KGa3(112) (I-4m2)/magnesium selenide (100) (Fm-3m) stack / r2SCAN+rVV10 / work of separation 0.358 J m-2 / shortest interfacial contact distance 2.46 Å / interface dipole barrier -0.0582 eV
titanium(0001) deposited on lithium fluoride (110) / r2SCAN+rVV10 (remark: this method failed a lab check: a work of adhesion's change between two substrates) / work of separation 1.10 J m-2 / adhesion energy Wad (capped at twice the metal's surface energy) 1.10 J m-2 / Young's contact angle 123 °
magnesium iodide (0001) (P-3m1)/RbHoSe2(0001) (R-3m) stack / r2SCAN+rVV10 / work of separation 0.158 J m-2 / shortest interfacial contact distance 3.87 Å / interface dipole barrier 0.811 eV
gallium oxide (100) (C2/m)/CuBSe2(110) (I-42d) stack / r2SCAN+rVV10 / work of separation 0.285 J m-2 / shortest interfacial contact distance 2.92 Å / interface dipole barrier 0.359 eV
LaRu2(110) (Fd-3m)/zinc sulfide (110) (F-43m) stack / r2SCAN+rVV10 (remark: this method failed a lab check: work of separation) / work of separation 1.90 J m-2
zirconium silicon sulfide (001) (P4/nmm)/calcium sulfide (100) (Fm-3m) stack / r2SCAN+rVV10 (remark: this method failed a lab check: work of separation) / work of separation 0.341 J m-2
P6/mmm LaGa2(0001) on Fm-3m LiCl(100) / r2SCAN+rVV10 (remark: this method failed a lab check: work of separation) / work of separation 0.389 J m-2
Cs2PtC2(10-10) (P-3m1)/arsenic pentoxide (100) (P2_12_12_1) stack / r2SCAN+rVV10 / work of separation 1.21 J m-2 / shortest interfacial contact distance 2.71 Å / interface dipole barrier -5.88 eV
P42/mnm RuO2(100) on Pnnm CuSe2(010), fit 3 / r2SCAN+rVV10 / work of separation 0.634 J m-2 / shortest interfacial contact distance 1.79 Å / ΔΦ (film relative to the substrate) 0.573 eV
ruthenium aluminide (110) deposited on dimolybdenum carbide (101) / r2SCAN+rVV10 / work of separation 4.23 J m-2 / adhesion energy Wad (capped at twice the metal's surface energy) 4.23 J m-2 / Young's contact angle 55.6 ° / interfacial distance 1.71 Å
CaMgC2O6(10-14) (R-3)/indium borate (10-14) (R-3c) stack / r2SCAN+rVV10 / work of separation 1.70 J m-2 / shortest interfacial contact distance 2.05 Å / interface dipole barrier -0.990 eV
rhenium(0001) deposited on Pb-terminated lead titanate (100) / r2SCAN+rVV10 (remark: this method failed a lab check: a work of adhesion's change between two substrates) / work of separation 1.03 J m-2 / adhesion energy Wad (capped at twice the metal's surface energy) 1.03 J m-2 / Young's contact angle 133 °